Simulation summary

With r2SCAN meta-GGA, we obtain for Sc4Pd2AgAu (space group R-3m) a number of electrons in occupied 3d states per Sc atom of 1.8, a Sc 3d-band center vs. EF (occupied states) of -2.24 eV, a number of electrons in occupied 4d states per Pd atom of 9.3, a Pd 4d-band center vs. EF (occupied states) of -3.47 eV, a number of electrons in occupied 4d states per Ag atom of 9.7 and an Ag 4d-band center vs. EF (occupied states) of -5.58 eV.
Calculations on BaIn2Ga4 intermetallic (space group Immm) with r2SCAN meta-GGA yield a compression modulus of 48 GPa.